Within r²SCAN, monoclinic Y6Ge3SeS2 in C2/m, No. 12 is found to have a Fermi-level DOS projected onto Y 4d orbitals (per eV per Y atom) of 0.18, a Fermi-level DOS projected onto Ge 4s orbitals (per eV per Ge atom) of 0.001, a Fermi-level DOS projected onto Ge 4p orbitals (per eV per Ge atom) of 0.22, a Fermi-level DOS projected onto Se 4p orbitals (per eV per Se atom) of 0.044 and a Fermi-level DOS projected onto S 3p orbitals (per eV per S atom) of 0.039.

Within r²SCAN, orthorhombic Ca2CoRhN2 in Pmmm, No. 47 is found to have a Fermi-level DOS projected onto Ca 3d orbitals (per eV per Ca atom) of 0.11, a Fermi-level DOS projected onto Co 3d orbitals (per eV per Co atom) of 0.65, a Fermi-level DOS projected onto Rh 4d orbitals (per eV per Rh atom) of 0.62 and a Fermi-level DOS projected onto N 2p orbitals (per eV per N atom) of 0.14.

Within r²SCAN, orthorhombic Zr2Ir5Al in Pbam, No. 55 is found to have a Fermi-level DOS projected onto Zr 4d orbitals (per eV per Zr atom) of 0.14, a Fermi-level DOS projected onto Ir 5d orbitals (per eV per Ir atom) of 0.63 and a Fermi-level DOS projected onto Al 3p orbitals (per eV per Al atom) of 0.14.

Within r²SCAN, orthorhombic Mg2NiRuGe2 in Ibam, No. 72 is found to have a Fermi-level DOS projected onto Ni 3d orbitals (per eV per Ni atom) of 0.55, a Fermi-level DOS projected onto Ru 4d orbitals (per eV per Ru atom) of 0.50, a Fermi-level DOS projected onto Ge 4s orbitals (per eV per Ge atom) of 0.026 and a Fermi-level DOS projected onto Ge 4p orbitals (per eV per Ge atom) of 0.39.

orthorhombic Ba3PdAg in Cmcm, No. 63 was studied in r²SCAN, where its Fermi-level DOS projected onto Ba 5d orbitals (per eV per Ba atom) equals 0.75, its Fermi-level DOS projected onto Pd 4d orbitals (per eV per Pd atom) equals 0.038 and its Fermi-level DOS projected onto Ag 4d orbitals (per eV per Ag atom) equals 0.015.

hexagonal CuTa4Se8 in P63/mmc, No. 194 was studied in r²SCAN, where its Fermi-level DOS projected onto Cu 3d orbitals (per eV per Cu atom) equals 0.23, its Fermi-level DOS projected onto Ta 5d orbitals (per eV per Ta atom) equals 0.79 and its Fermi-level DOS projected onto Se 4p orbitals (per eV per Se atom) equals 0.14.

Within r²SCAN, hexagonal Ga2Sn in P63/mmc, No. 194 is found to have a Fermi-level DOS projected onto Ga 4s orbitals (per eV per Ga atom) of 0.11, a Fermi-level DOS projected onto Ga 4p orbitals (per eV per Ga atom) of 0.24, a Fermi-level DOS projected onto Sn 5s orbitals (per eV per Sn atom) of 0.070 and a Fermi-level DOS projected onto Sn 5p orbitals (per eV per Sn atom) of 0.40.

Ti in Cmcm was studied in r²SCAN, where its Fermi-level DOS projected onto Ti 3d orbitals (per eV per Ti atom) equals 0.86.